Simulation summary

| Formula | Space group | Case | Method | Remark | Result |
|---|---|---|---|---|---|
| Y2PdAuAl4 | Amm2, orthorhombic | neutral yttrium antisite on the aluminum site (5-fold site), 32-site supercell | HISS | - | electronic DOS in a window of about ±0.4 eV centered on the Fermi energy 0.237 states/eV per atom |
| TbIr3B2 | P6/mmm | C substituting for B, 1 in 12 | DFT-HSE06 | - | electronic DOS in a window of about ±0.4 eV centered on the Fermi energy 0.232 states/eV per atom; spin polarization near the Fermi level -2.14 %; net spin magnetic moment per cell 36.02 Bohr magnetons; largest atomic spin magnetic moment 6.036 Bohr magnetons |
| Nb2Pd9Zn | P4/mmm, tetragonal | neutral oxygen in an interstitial position, 24-site supercell | HISS | doubtful: the average over energy may be far from the value at the Fermi level itself, and can even change the other way | electronic DOS in a window of about ±0.4 eV centered on the Fermi energy 0.191 states/eV per atom |
| NpCu2Ge2 | I4/mmm | Mn substituting for Cu, 1 in 10 | DFT-PBEsol | - | electronic DOS in a window of about ±0.4 eV centered on the Fermi energy 1.546 states/eV per atom; spin polarization near the Fermi level 70.82 %; net spin magnetic moment per cell 21.78 Bohr magnetons; largest atomic spin magnetic moment 3.598 Bohr magnetons |
| ScPd2Ni | P4/mmm, tetragonal | - | DFT-PBEsol | - | electronic DOS in a window of about ±0.4 eV centered on the Fermi energy 0.898 states/eV per atom; spin polarization near the Fermi level -17.69 %; largest atomic spin magnetic moment 0.243 Bohr magnetons |
| Cr3Al4 | I4/mmm | neutral Al vacancy (next to 8 Al and 6 Cr), 35-atom cell | DFT-PBEsol | - | electronic DOS in a window of about ±0.4 eV centered on the Fermi energy 0.630 states/eV per atom; spin polarization near the Fermi level -3.52 %; net spin magnetic moment per cell 8.965 Bohr magnetons; largest atomic spin magnetic moment 1.895 Bohr magnetons |
| Ti2CN | P3m1, trigonal | - | DFT (LDA) | - | electronic DOS in a window of about ±0.4 eV centered on the Fermi energy 0.313 states/eV per atom |
| Y2Fe2CSn2 | C2/m, monoclinic | - | optB88-vdW | - | electronic DOS in a window of about ±0.4 eV centered on the Fermi energy 0.613 states/eV per atom |
| A15 Mo3Sn | - | - | DFT-r2SCAN | - | electronic DOS in a window of about ±0.4 eV centered on the Fermi energy 0.553 states/eV per atom |
| Zn2Ga3Al6 | R-3m, rhombohedral | neutral zinc-site vacancy, 44-site supercell | vdW-DF2 | - | electronic DOS in a window of about ±0.4 eV centered on the Fermi energy 0.357 states/eV per atom |
| Ca4Ag2ZnGa | R-3m, rhombohedral | lithium at the silver position, substitution level 1/8 | DFT-PBEsol | - | electronic DOS in a window of about ±0.4 eV centered on the Fermi energy 0.649 states/eV per atom |
| Ba2TiRuO6 | Fm-3m | - | DFT-PBEsol | - | electronic DOS in a window of about ±0.4 eV centered on the Fermi energy 0.532 states/eV per atom |
| CrRh | P4/mmm, tetragonal | - | LAK | - | electronic DOS in a window of about ±0.4 eV centered on the Fermi energy 0.913 states/eV per atom |
| Ir3Si | I4/mcm, tetragonal | - | DFT-HSE06 | - | electronic DOS in a window of about ±0.4 eV centered on the Fermi energy 0.377 states/eV per atom |
| UWB4 | Cmmm, orthorhombic | hafnium at the uranium position, substitution level 1/4 | DFT-r2SCAN | - | electronic DOS in a window of about ±0.4 eV centered on the Fermi energy 0.438 states/eV per atom; spin polarization near the Fermi level 22.76 %; largest atomic spin magnetic moment 1.713 Bohr magnetons |
| Au3Cu2Ge | P4/mmm, tetragonal | - | DFT-HSE06 | - | electronic DOS in a window of about ±0.4 eV centered on the Fermi energy 0.279 states/eV per atom |
| Au2GeSb | R-3m, rhombohedral | neutral antimony-site vacancy, 28-site supercell | DFT-r2SCAN | doubtful: the cell's symmetry or starting geometry may have kept it from a lower structure | electronic DOS in a window of about ±0.4 eV centered on the Fermi energy 0.490 states/eV per atom |
| MnPdP | P31m, trigonal | neutral phosphorus-site vacancy (9-fold site), 27-site supercell | BLYP | - | electronic DOS in a window of about ±0.4 eV centered on the Fermi energy 0.630 states/eV per atom; spin polarization near the Fermi level -39.80 %; net spin magnetic moment per cell 24.09 Bohr magnetons; largest atomic spin magnetic moment 2.769 Bohr magnetons |
| FeCo2Ga | Fm-3m, cubic | copper at the iron position, substitution level 1/8 | DFT-PBEsol | - | electronic DOS in a window of about ±0.4 eV centered on the Fermi energy 0.569 states/eV per atom; spin polarization near the Fermi level -14.07 %; net spin magnetic moment per cell 35.23 Bohr magnetons; largest atomic spin magnetic moment 2.757 Bohr magnetons |
| HfFeB4 | Cmmm, orthorhombic | neutral iron antisite on the boron site (site 1 of 3), 24-site supercell | DFT-r2SCAN | - | electronic DOS in a window of about ±0.4 eV centered on the Fermi energy 0.392 states/eV per atom |
| CrIr2Rh | P4/mmm | neutral Ir-on-Cr antisite, 32-atom cell | BEEF-vdW | - | electronic DOS in a window of about ±0.4 eV centered on the Fermi energy 0.917 states/eV per atom; spin polarization near the Fermi level 25.30 %; net spin magnetic moment per cell 9.502 Bohr magnetons; largest atomic spin magnetic moment 1.964 Bohr magnetons |
| Pt5S5Se3Te2 | P3m1, trigonal | neutral selenium antisite on the tellurium site (site 2 of 2), 45-site supercell | HSE12s | - | electronic DOS in a window of about ±0.4 eV centered on the Fermi energy 0.174 states/eV per atom |
| Sc3FeGa3Sn2 | P-62m, hexagonal | neutral iron antisite on the gallium site, 27-site supercell | DFT-r2SCAN | doubtful | electronic DOS in a window of about ±0.4 eV centered on the Fermi energy 0.432 states/eV per atom; spin polarization near the Fermi level -3.34 %; net spin magnetic moment per cell 4.087 Bohr magnetons; largest atomic spin magnetic moment 2.927 Bohr magnetons |
| Ti4CSb2P | P-3m1, trigonal | neutral oxygen in an interstitial position, 32-site supercell | DFT (LDA) | - | electronic DOS in a window of about ±0.4 eV centered on the Fermi energy 0.583 states/eV per atom |
| Nb3Mo13 | Amm2, orthorhombic | - | MS-B86bl | - | electronic DOS in a window of about ±0.4 eV centered on the Fermi energy 0.536 states/eV per atom |
| LaAlGe | P6_3/mmc, hexagonal | hafnium at the lanthanum position (site 1 of 2), substitution level 1/12 | r2SCAN+SOC | - | electronic DOS in a window of about ±0.4 eV centered on the Fermi energy 0.384 states/eV per atom |
| YRu2CP | C2/c, monoclinic | calcium at the yttrium position, substitution level 1/6 | r2SCAN+SOC | - | electronic DOS in a window of about ±0.4 eV centered on the Fermi energy 0.370 states/eV per atom |
| Pt5NiAs | Pmmm, orthorhombic | silicon at the arsenic position, substitution level 1/4 | DFT-HSE06 | - | electronic DOS in a window of about ±0.4 eV centered on the Fermi energy 0.360 states/eV per atom; net spin magnetic moment per cell 0.000 Bohr magnetons; largest atomic spin magnetic moment 1.615 Bohr magnetons |
| Ti7Sn4 | C2/m, monoclinic | - | DFT-HSE06 | - | electronic DOS in a window of about ±0.4 eV centered on the Fermi energy 0.641 states/eV per atom |
| hexagonal Pd2Ge | - | silver at the palladium position (11-fold site), doped with 16.7% silver | r2SCAN+rVV10 | - | electronic DOS in a window of about ±0.4 eV centered on the Fermi energy 0.197 states/eV per atom |
| ScNiZn4 | Pmma, orthorhombic | hafnium at the scandium position, substitution level 1/4 | r2SCAN+rVV10 | - | electronic DOS in a window of about ±0.4 eV centered on the Fermi energy 0.438 states/eV per atom |
| Nb2W2S7Te | P3m1, trigonal | - | DFT (LDA) | - | electronic DOS in a window of about ±0.4 eV centered on the Fermi energy 0.439 states/eV per atom |